Calculated properties

monoclinic (P21/c) HfO2 with Mg on 3.12% of the cation sites and compensating vacancies on 1.56% of the O sites, clamped to the polar phase's (111) plane at 0% biaxial strain, in its own lowest orientation, one quasi-random Hf31MgO63 cell | r2SCAN (remark: not checked against measurements; the monoclinic phase is strongly distorted) | relative energy with respect to the ferroelectric Pca2_1 film 23.7 meV per formula unit